DFT results

r²SCAN run on SrCa₅SSe₃Te₂ [Cm, monoclinic] (remark: doubtful) finished: mean electron effective mass = 0.38 m_e